Compound & Method & Remark & Result & measured \\
\hline
Ga$_{0.3125}$In$_{0.6875}$As–Al$_{0.5}$Ga$_{0.5}$As$_{0.6875}$Sb$_{0.3125}$ heterointerface, (001) orientation, at the in-plane lattice constant of In$_{0.25}$Ga$_{0.75}$As & HSE06+SOC & - & electron barrier from the first layer into the second 0.989 eV; hole barrier from the first layer into the second 0.0118 eV; theoretical first layer's gap 0.505 eV; theoretical second layer's gap 1.50 eV & - \\
GaSb$_{0.6875}$As$_{0.3125}$–Al$_{0.875}$Ga$_{0.125}$As$_{0.75}$Sb$_{0.25}$ heterointerface, (001) orientation, at the in-plane lattice constant of InP & HSE06+SOC & - & electron barrier from the first layer into the second 0.130 eV; hole barrier from the first layer into the second 0.724 eV; theoretical first layer's gap 0.652 eV; theoretical second layer's gap 1.51 eV & - \\
Ge–Sn$_{0.125}$Ge$_{0.875}$ heterointerface, (110) orientation, at the in-plane lattice constant of Si$_{0.25}$Ge$_{0.75}$ & HSE06+SOC & - & electron barrier from the first layer into the second -0.229 eV; hole barrier from the first layer into the second -0.275 eV; theoretical first layer's gap 0.646 eV; theoretical second layer's gap 0.142 eV & - \\
Ga0.75Al0.25N–Ga0.8125In0.1875N heterointerface, (10$\bar{1}$0) orientation, at the in-plane lattice constant of Ga0.75Al0.25N & HSE06+SOC & - & electron barrier from the first layer into the second -0.774 eV; theoretical first layer's gap 3.78 eV & - \\
ZnSe–Mg$_{0.125}$Zn$_{0.875}$Se heterointerface, (001) orientation, at the in-plane lattice constant of GaAs & HSE06+SOC & - & electron barrier from the first layer into the second 0.00416 eV; hole barrier from the first layer into the second 0.0960 eV; theoretical first layer's gap 2.32 eV; theoretical second layer's gap 2.42 eV & - \\
Cd$_{0.6875}$Zn$_{0.3125}$Te–Zn$_{0.25}$Cd$_{0.25}$Mg$_{0.5}$Te heterointerface, (001) orientation, at the in-plane lattice constant of Zn$_{0.375}$Cd$_{0.625}$Te & HSE06+SOC & - & electron barrier from the first layer into the second 0.441 eV; hole barrier from the first layer into the second 0.359 eV; theoretical first layer's gap 1.40 eV; theoretical second layer's gap 2.20 eV & - \\
In0.125Ga0.875As0.6875P0.3125/In0.125Al0.75Ga0.125As0.625P0.375 on GaAs(001) & HSE06+SOC & - & electron barrier from the first layer into the second 0.0968 eV; hole barrier from the first layer into the second 0.436 eV; theoretical first layer's gap 1.44 eV; theoretical second layer's gap 1.97 eV & - \\
Ga$_{0.5}$In$_{0.5}$As–In$_{0.0625}$Al$_{0.5}$Ga$_{0.4375}$As heterointerface, (001) orientation, at the in-plane lattice constant of AlAs & HSE06+SOC & - & electron barrier from the first layer into the second 0.705 eV; hole barrier from the first layer into the second 0.429 eV; theoretical first layer's gap 0.767 eV; theoretical second layer's gap 1.90 eV & - \\
Ge0.9375Sn0.0625/Si on Si0.71875Ge0.28125(110) & HSE06+SOC & - & electron barrier from the first layer into the second -0.172 eV; hole barrier from the first layer into the second 1.07 eV; theoretical first layer's gap 0.148 eV; theoretical second layer's gap 1.04 eV & - \\
In$_{0.625}$Ga$_{0.375}$As$_{0.875}$P$_{0.125}$–Al$_{0.75}$In$_{0.25}$As heterointerface, (001) orientation, at the in-plane lattice constant of InP & HSE06+SOC & - & electron barrier from the first layer into the second 0.814 eV; hole barrier from the first layer into the second 0.280 eV; theoretical first layer's gap 0.659 eV; theoretical second layer's gap 1.75 eV & - \\
GaSb$_{0.875}$As$_{0.125}$–AlAs heterointerface, (110) orientation, at the in-plane lattice constant of In$_{0.425}$Ga$_{0.575}$As & HSE06+SOC & - & electron barrier from the first layer into the second 0.0866 eV; hole barrier from the first layer into the second 1.38 eV; theoretical first layer's gap 0.378 eV; theoretical second layer's gap 1.85 eV & - \\
Ga0.25In0.75As–Al0.75In0.25As heterointerface, (001) orientation, at the in-plane lattice constant of Al0.75In0.25As & HSE06+SOC & - & electron barrier from the first layer into the second 0.923 eV; hole barrier from the first layer into the second 0.538 eV; theoretical first layer's gap 0.468 eV; theoretical second layer's gap 1.93 eV & - \\
Zn0.5625Cd0.4375Se/Zn0.25Cd0.125Mg0.625Se on InP(001) & HSE06+SOC & - & electron barrier from the first layer into the second 0.544 eV; hole barrier from the first layer into the second 0.498 eV; theoretical first layer's gap 1.78 eV; theoretical second layer's gap 2.82 eV & - \\
AgNbO$_{3}$–KNbO$_{3}$ heterointerface, (001) orientation, at the in-plane lattice constant of AgNbO$_{3}$ & a dielectric-dependent hybrid+SOC & this method failed a lab check: barrier for electrons & electron barrier from the first layer into the second -0.0646 eV & - \\
In0.1875Ga0.8125Sb/In0.0625Al0.75Ga0.1875Sb on GaSb(001) & HSE06+SOC & - & electron barrier from the first layer into the second 0.520 eV; hole barrier from the first layer into the second 0.372 eV; theoretical first layer's gap 0.425 eV; theoretical second layer's gap 1.32 eV & - \\
CdTe$_{0.875}$Se$_{0.125}$–Cd$_{0.75}$Zn$_{0.25}$Te heterointerface, (110) orientation, at the in-plane lattice constant of MgTe & HSE06+SOC & - & electron barrier from the first layer into the second 0.210 eV; hole barrier from the first layer into the second -0.0481 eV; theoretical first layer's gap 1.17 eV; theoretical second layer's gap 1.33 eV & - \\
In$_{0.5625}$Al$_{0.25}$Ga$_{0.1875}$As–Al$_{0.0625}$Ga$_{0.9375}$As$_{0.0625}$Sb$_{0.9375}$ heterointerface, (001) orientation, at the in-plane lattice constant of InP & HSE06+SOC & - & electron barrier from the first layer into the second 0.634 eV; hole barrier from the first layer into the second -0.903 eV; theoretical first layer's gap 0.981 eV; theoretical second layer's gap 0.713 eV & - \\
PbTiO3/NaSbO3 on LaGaO3(001) & a dielectric-dependent hybrid+SOC & this method failed a lab check: barrier for electrons & electron barrier from the first layer into the second -0.968 eV & - \\
Ge–Ge$_{0.53125}$Si$_{0.46875}$ heterointerface, (001) orientation, at the in-plane lattice constant of Ge & HSE06+SOC & - & electron barrier from the first layer into the second -0.305 eV; hole barrier from the first layer into the second 0.270 eV; theoretical first layer's gap 0.716 eV; theoretical second layer's gap 0.681 eV & - \\
Al$_{0.125}$Ga$_{0.875}$As$_{0.5625}$Sb$_{0.4375}$–In$_{0.4375}$Ga$_{0.5625}$As$_{0.75}$Sb$_{0.25}$ heterointerface, (001) orientation, at the in-plane lattice constant of InAs$_{0.5625}$P$_{0.4375}$ & HSE06+SOC & - & electron barrier from the first layer into the second -0.351 eV; hole barrier from the first layer into the second 0.0845 eV; theoretical first layer's gap 0.606 eV; theoretical second layer's gap 0.339 eV & - \\
Ge$_{0.8125}$Si$_{0.1875}$–Sn$_{0.0625}$Si$_{0.9375}$ heterointerface, (001) orientation, at the in-plane lattice constant of Si & HSE06+SOC & - & electron barrier from the first layer into the second -0.322 eV; hole barrier from the first layer into the second 0.597 eV; theoretical first layer's gap 0.571 eV; theoretical second layer's gap 0.846 eV & - \\
InP–CdS heterointerface, (110) orientation, at the in-plane lattice constant of InP & HSE06+SOC & this method failed a lab check: barrier for electrons & electron barrier from the first layer into the second -0.207 eV & the interface of CdS with InP: conduction band offset 0.56 eV (InP's edge is the higher) \\
In$_{0.1875}$Ga$_{0.8125}$As$_{0.6875}$Sb$_{0.3125}$–Al$_{0.5625}$Ga$_{0.4375}$As$_{0.4375}$Sb$_{0.5625}$ heterointerface, (001) orientation, at the in-plane lattice constant of InP & HSE06+SOC & - & electron barrier from the first layer into the second 0.799 eV; hole barrier from the first layer into the second 0.0808 eV; theoretical first layer's gap 0.569 eV; theoretical second layer's gap 1.45 eV & - \\
Ge$_{0.9375}$Si$_{0.0625}$–Ge$_{0.21875}$Si$_{0.78125}$ heterointerface, (001) orientation, at the in-plane lattice constant of Si & HSE06+SOC & - & electron barrier from the first layer into the second -0.297 eV; hole barrier from the first layer into the second 0.754 eV; theoretical first layer's gap 0.498 eV; theoretical second layer's gap 0.956 eV & - \\
β-Al$_{0.5}$In$_{0.25}$Ga$_{1.25}$O$_{3}$–β-Al$_{1.5}$In$_{0.25}$Ga$_{0.25}$O$_{3}$ heterointerface, ($\bar{2}$01) orientation, at the in-plane lattice constant of β-Ga$_{2}$O$_{3}$ & a dielectric-dependent hybrid+SOC & - & electron barrier from the first layer into the second 0.727 eV; theoretical first layer's gap 5.18 eV; theoretical second layer's gap 6.25 eV & - \\
Zn0.125Cd0.875Se/Zn0.3125Cd0.1875Mg0.5Se0.75Te0.25 on Zn0.25Cd0.75Se(001) & HSE06+SOC & - & electron barrier from the first layer into the second 0.828 eV; hole barrier from the first layer into the second 0.00347 eV; theoretical first layer's gap 1.44 eV; theoretical second layer's gap 2.27 eV & - \\
Ge0.875Sn0.125/Si on Ge(110) & HSE06+SOC & - & electron barrier from the first layer into the second -0.255 eV; hole barrier from the first layer into the second 0.835 eV; theoretical first layer's gap 0.266 eV; theoretical second layer's gap 0.845 eV & - \\
In0.25Al0.75As0.375P0.625/ZnSe on GaAs(110) & HSE06+SOC & this method failed a lab check: barrier for electrons & electron barrier from the first layer into the second -0.0914 eV & - \\
Ga$_{0.625}$In$_{0.375}$N–Al$_{0.8125}$In$_{0.1875}$N heterointerface, (0001) orientation, at the in-plane lattice constant of Mg$_{0.125}$Zn$_{0.875}$O & HSE06+SOC & - & electron barrier from the first layer into the second 1.25 eV; theoretical first layer's gap 1.88 eV & - \\
In$_{0.1875}$Al$_{0.6875}$Ga$_{0.125}$N–AlN heterointerface, (0001) orientation, at the in-plane lattice constant of AlN & HSE06+SOC & - & electron barrier from the first layer into the second 1.30 eV; theoretical first layer's gap 3.83 eV; theoretical second layer's gap 5.64 eV & - \\
NaTaO3/NaSbO3 on SrTiO3(001) & a dielectric-dependent hybrid+SOC & this method failed a lab check: barrier for electrons & electron barrier from the first layer into the second -1.51 eV & - \\
In$_{0.25}$Ga$_{0.75}$As$_{0.3125}$P$_{0.6875}$–In$_{0.375}$Ga$_{0.625}$As$_{0.125}$P$_{0.875}$ heterointerface, (001) orientation, at the in-plane lattice constant of GaAs & HSE06+SOC & - & electron barrier from the first layer into the second 0.00247 eV; hole barrier from the first layer into the second 0.117 eV; theoretical first layer's gap 1.71 eV; theoretical second layer's gap 1.83 eV & - \\